Q: What does RPBE at r2SCAN's lattice give for the Y–H complex (Y_Hf–H_i) in o-hafnium oxide in Pca2_1 (charge -2, C1 symmetry, local vibrational mode: the 3rd highest of 3)?
A: The harmonic mode frequency ω (96-site supercell, Brillouin zone sampled at one point) is 1090 cm⁻¹.